First-principles data

EuSr3N2I2 (No. 156); r2SCAN+rVV10; separation of the two highest valence bands in the VBM spin channel: 0.00 eV; energy distance to the opposite-spin VBM: 1.73 eV
VAl3Mg2S8 (No. 166); r2SCAN; separation of the two highest valence bands in the VBM spin channel: 0.00 eV
PuZn2Br8 (No. 12); r2SCAN+rVV10; separation of the two highest valence bands in the VBM spin channel: 0.00 eV
Pa2FeS6 (No. 14); r2SCAN; separation of the two highest valence bands in the VBM spin channel: 0.06 eV
SnBiNa2Br8 (No. 10); r2SCAN+rVV10; separation of the two highest valence bands in the VBM spin channel: 0.96 eV
AgNiC2O6 (No. 15); r2SCAN+U; separation of the two highest valence bands in the VBM spin channel: 0.00 eV
In2ZnBiO6 (No. 146); r2SCAN; separation of the two highest valence bands in the VBM spin channel: 1.47 eV
Fe2RaS4 (No. 87); r2SCAN; separation of the two highest valence bands in the VBM spin channel: 0.19 eV